Within r2SCAN+rVV10+SOC, a Pb-for-Sn substitution (PbSn) in SnZrNb₂S₈ (P3m1) (1 in 4) (remark: doubtful: it includes the strain energy of another functional's geometry) is found to have a ΔE_sub of 1.70 eV. Within rev-vdW-DF2, a Ti-for-Zr substitution (TiZr) in ordered Hf₀.₅Zr₀.₅B₂ (P6/mmm) (1 in 4) (remark: doubtful: it includes the strain energy of another functional's geometry) is found to have a ΔE_sub of 0.25 eV. Se substituting for Te (site 3 of 8) in HfZr2PtTe8 (P3m1) (1 in 32) was studied in vdW-DF-C09 (remark: doubtful: it includes the strain energy of another functional's geometry), where its ΔE_sub equals -0.68 eV. Within vdW-DF2, a Ru-for-Ti substitution (RuTi) in half-Heusler TiPtGe (F-43m) (1 in 8) (remark: doubtful: it includes the strain energy of another functional's geometry) is found to have a ΔE_sub of 3.66 eV. Nb substituting for Ta in Ti6TaSiC4 (P-6m2) (1 in 4) was studied in r2SCAN+SOC, where its ΔE_sub equals -0.01 eV. Within HSE06, a Ga-for-Zn substitution (GaZn) in ZrZn (Pm-3m) (1 in 16) (remark: doubtful: it includes the strain energy of another functional's geometry) is found to have a ΔE_sub of -0.51 eV. Within PET-OMat-S+D3(BJ) (machine-learned potential), a Bi-for-Sn substitution (BiSn) (site 2 of 5) in Sn₅Ge₈Si (Cm) (1 in 15) is found to have a ΔE_sub of 0.81 eV. Within MACE-MPA-0 (machine-learned potential), Sc substituting for Lu in fergusonite LuNbO4 (C2/c) (1 in 4) is found to have a ΔE_sub of 1.03 eV.